HSE06+rVV10 on r2SCAN+rVV10 geometries gives one Hf atom on free-standing monolayer 1H-MoS2 with three empty S columns about one ring (remark: not checked against measurements; assumes that the spin changes freely; leaving the opening costs more) an out-of-plane migration barrier through the layer from the landing site of 2.43 eV. rev-vdW-DF2 on r2SCAN+rVV10 geometries predicts that one Ni atom on free-standing pristine monolayer h-BN, at 4% biaxial tension (remark: not checked against measurements) has an out-of-plane migration barrier through the layer from the landing site of 3.87 eV. HSE06+rVV10 on r2SCAN+rVV10 geometries gives single Zn atom on a freestanding h-BN sheet, one layer thick, with one N atom removed (remark: not checked against measurements) a ΔE‡ for downward passage through the sheet, relative to the landing site on the upper face of 3.73 eV and a permeation barrier through the sheet from the lower side, relative to the adsorption site where the atom lands of 3.73 eV. HSE06+rVV10 on r2SCAN+rVV10 geometries predicts that single Mo atom on a pristine 2D GaS sheet, one monolayer thick and freestanding (remark: not checked against measurements; the top is a crossing of two electronic states; a trap on the path costs more to leave; the highest hop lies on one face, not in the crossing; assumes that the spin changes freely) has an out-of-plane migration barrier through the layer from the landing site of 0.32 eV. HSE06+rVV10 on r2SCAN+rVV10 geometries gives one Mo atom adsorbed on 2% biaxially tensile-strained free-standing pristine monolayer h-BN (remark: not checked against measurements; assumes that the spin changes freely) an out-of-plane migration barrier through the layer from the landing site of 5.72 eV. RPBE on r2SCAN+rVV10 geometries gives one Sb atom on free-standing graphene with a single C vacancy (remark: not checked against measurements) an out-of-plane migration barrier through the layer from the landing site of 5.74 eV. HSE06+rVV10 on r2SCAN+rVV10 geometries predicts that one Ru atom adsorbed on a freestanding 1H-MoS2 monolayer bearing one upper-surface V_S, at 4% biaxial tension (remark: not checked against measurements; from below, a trap on the path costs more to leave) has a ΔE‡ for downward passage through the sheet, relative to the landing site on the upper face of 2.24 eV and a permeation barrier through the sheet from the lower side, relative to the adsorption site where the atom lands of 0.67 eV. rev-vdW-DF2 on r2SCAN+rVV10 geometries gives one K atom on a substrate-free 1H-MoSe2 single layer with an isolated Se vacancy in the upper atomic plane of Se (remark: not checked against measurements) a ΔE‡ for downward passage through the sheet, relative to the landing site on the upper face of 7.53 eV and a permeation barrier through the sheet from the lower side, relative to the adsorption site where the atom lands of 7.06 eV. rev-vdW-DF2 on r2SCAN+rVV10 geometries gives single Cu atom on a pristine 2D InSe sheet, one monolayer thick and freestanding (remark: not checked against measurements; may not be converged; a trap on the path costs more to leave) an out-of-plane migration barrier through the layer from the landing site of 0.29 eV. rev-vdW-DF2 on r2SCAN+rVV10 geometries predicts that lone Li atom on a substrate-free pristine 1T-TiS2 single layer (remark: not checked against measurements) has an out-of-plane migration barrier through the layer from the landing site of 3.05 eV. HSE06+rVV10 on r2SCAN+rVV10 geometries gives one Nb atom on free-standing graphene with a four-atom hole (one C and its three neighbours) whose 6 rim atoms each carry one H (remark: not checked against measurements; leaving the opening costs more) an out-of-plane migration barrier through the layer from the landing site of 0.31 eV. HSE06+rVV10 on r2SCAN+rVV10 geometries predicts that one Cu atom on free-standing pristine monolayer h-BN, at 6% biaxial tension (remark: not checked against measurements) has an out-of-plane migration barrier through the layer from the landing site of 3.98 eV. HSE06+rVV10 on r2SCAN+rVV10 geometries predicts that a single Al atom on free-standing graphene with a V_C monovacancy, 4% biaxial tensile strain (remark: not checked against measurements; leaving the opening costs more) has an out-of-plane migration barrier through the layer from the landing site of 0.00 eV. rev-vdW-DF2 gives single Nb atom on freestanding 1H-NbS2 monolayer with an S divacancy formed by removing the top and bottom S atoms of one column (remark: not checked against measurements; a trap on the path costs more to leave) an out-of-plane migration barrier through the layer from the landing site of 1.51 eV. rev-vdW-DF2 on r2SCAN+rVV10 geometries gives single W atom on a freestanding h-BN sheet, one layer thick, with one N atom removed (remark: not checked against measurements; assumes that the spin changes freely; leaving the opening costs more) a ΔE‡ for downward passage through the sheet, relative to the landing site on the upper face of 2.57 eV and a permeation barrier through the sheet from the lower side, relative to the adsorption site where the atom lands of 2.57 eV. r2SCAN+rVV10 predicts that lone Cs atom on a substrate-free pristine 1T-HfS2 single layer (remark: not checked against measurements; may not be converged) has an out-of-plane migration barrier through the layer from the landing site of 8.71 eV.